Task: estimate the r2SCAN+SOC result for holes in the valence band of tetragonal Mg2B24C (P-4n2).
Answer: highest power factor normalised by the relaxation time at 300 K 21 ×10¹⁰ W/(m K² s), highest power factor normalised by the relaxation time at 600 K 44 ×10¹⁰ W/(m K² s) and highest power factor normalised by the relaxation time at 900 K 63 ×10¹⁰ W/(m K² s)

Task: estimate the HSE06+SOC result for holes in the valence band of tetragonal WSi2 (I4/mmm).
Answer: highest power factor normalised by the relaxation time at 300 K 0.0052 ×10¹⁰ W/(m K² s), highest power factor normalised by the relaxation time at 600 K 0.19 ×10¹⁰ W/(m K² s) and highest power factor normalised by the relaxation time at 900 K 0.95 ×10¹⁰ W/(m K² s)

Q: What does r2SCAN+SOC give for holes in PtN2 (Pa-3)?
A: The highest power factor normalised by the relaxation time at 300 K is 26 ×10¹⁰ W/(m K² s), the highest power factor normalised by the relaxation time at 600 K is 83 ×10¹⁰ W/(m K² s) and the highest power factor normalised by the relaxation time at 900 K is 150 ×10¹⁰ W/(m K² s).

Q: What does r2SCAN+SOC give for holes in the valence band of triclinic C12H21N2NaS (P-1) (remark: The holes are so heavy that they may hop rather than move in bands, which the calculation assumes)?
A: The highest power factor normalised by the relaxation time at 300 K is 2.4 ×10¹⁰ W/(m K² s), the highest power factor normalised by the relaxation time at 600 K is 1.8 ×10¹⁰ W/(m K² s) and the highest power factor normalised by the relaxation time at 900 K is 1.9 ×10¹⁰ W/(m K² s).

Task: estimate the r2SCAN+SOC result for holes in the valence band of orthorhombic Ag2SeO4 (Fddd) (remark: The undoped crystal's own electrons and holes change the coefficient by 10 μV/K or more up to 10¹⁸ per cm³ at 600 K and up to 10¹⁹ at 900 K, and the second set's often at heavier doping and lower temperature too. Those values, of which some even have their sign reversed, hang on the gap, and on giving electrons and holes the same relaxation time. r2SCAN usually makes a gap too narrow. HSE06 gives these bands a gap of 2.16 eV).
Answer: highest power factor normalised by the relaxation time at 300 K 19 ×10¹⁰ W/(m K² s), highest power factor normalised by the relaxation time at 600 K 23 ×10¹⁰ W/(m K² s) and highest power factor normalised by the relaxation time at 900 K 24 ×10¹⁰ W/(m K² s)

Q: What does r2SCAN+SOC give for holes in the valence band of tetragonal PbZrO4 (I41/a)?
A: The highest power factor normalised by the relaxation time at 300 K is 8.7 ×10¹⁰ W/(m K² s), the highest power factor normalised by the relaxation time at 600 K is 28 ×10¹⁰ W/(m K² s) and the highest power factor normalised by the relaxation time at 900 K is 38 ×10¹⁰ W/(m K² s).

Q: What does HSE06+SOC give for n-type conduction in monoclinic SrAg2GeSe2S2 (C2)?
A: The (S²σ/τ)_max at T = 300 K subject to abs(S) ≥ 100 μV/K is 2.5 ×10¹⁰ W/(m K² s), the (S²σ/τ)_max at T = 600 K subject to abs(S) ≥ 100 μV/K is 12 ×10¹⁰ W/(m K² s) and the (S²σ/τ)_max at T = 900 K subject to abs(S) ≥ 100 μV/K is 29 ×10¹⁰ W/(m K² s).

Task: estimate the r2SCAN+SOC result for holes in AgIrS2 (P21/m) (remark: The undoped crystal's own electrons and holes change the coefficient by 10 μV/K or more up to 10¹⁸ per cm³ at 900 K, and the second set's often at heavier doping and lower temperature too. Those values hang on the gap, and on giving electrons and holes the same relaxation time. r2SCAN usually makes a gap too narrow. HSE06 gives these bands a gap of 1.82 eV).
Answer: highest power factor normalised by the relaxation time at 300 K 22 ×10¹⁰ W/(m K² s), highest power factor normalised by the relaxation time at 600 K 44 ×10¹⁰ W/(m K² s) and highest power factor normalised by the relaxation time at 900 K 67 ×10¹⁰ W/(m K² s)

Q: What does r2SCAN+SOC give for holes in the valence band of tetragonal ordered AlAs0.5P0.5 (I-42d)?
A: The (S²σ/τ)_max at T = 300 K subject to abs(S) ≥ 100 μV/K is 15 ×10¹⁰ W/(m K² s).

Task: estimate the r2SCAN+SOC result for n-type conduction in orthorhombic BaBeF4 (Pnma).
Answer: highest power factor normalised by the relaxation time at 300 K 3.1 ×10¹⁰ W/(m K² s), highest power factor normalised by the relaxation time at 600 K 8.3 ×10¹⁰ W/(m K² s) and highest power factor normalised by the relaxation time at 900 K 14 ×10¹⁰ W/(m K² s)

Q: What does HSE06+SOC give for n-type conduction in rhombohedral RhNb3(PO4)6 (R3) (remark: The electrons are so heavy that they may hop rather than move in bands, which the calculation assumes)?
A: The highest power factor normalised by the relaxation time at 300 K is 6.1 ×10¹⁰ W/(m K² s), the highest power factor normalised by the relaxation time at 600 K is 6.0 ×10¹⁰ W/(m K² s) and the highest power factor normalised by the relaxation time at 900 K is 5.6 ×10¹⁰ W/(m K² s).

Task: estimate the HSE06+SOC result for n-type conduction in cubic LaAu3Sc4O12 (Im-3).
Answer: highest power factor normalised by the relaxation time at 300 K 15 ×10¹⁰ W/(m K² s), highest power factor normalised by the relaxation time at 600 K 39 ×10¹⁰ W/(m K² s) and highest power factor normalised by the relaxation time at 900 K 50 ×10¹⁰ W/(m K² s)